Formula & Symmetry & Functional & Remark & Cell volume per atom [Å³ per atom] \\
\hline
Heusler NbCo2Al & Fm-3m & DFT (PBEsol) & - & 12.8 \\
rhombohedral Ta$_{8}$CoNi$_{3}$Al$_{12}$ & R$\bar{3}$m, rhombohedral & EAM (force field) & doubtful: it relaxed to a cell whose proportions differ from the given one's by over 8% & 16.0 \\
Ba2Pt3Cu & R-3m & DFT (PBEsol) & - & 20.1 \\
ZnGeTe & P3m1 & WC & - & 21.9 \\
LaSc3Co4Ge2Si2 & I4mm & DFT (PBEsol) & - & 16.2 \\
SiGeC3 & Cm & DFT (PBEsol) & - & 10.1 \\
orthorhombic Ca$_{3}$TaN$_{3}$ & Cmcm, orthorhombic & DFT (PBEsol) & - & 16.7 \\
monoclinic Hf$_{2}$SnS$_{5}$Se & Cm, monoclinic & r2SCAN+D3(BJ) & - & 23.2 \\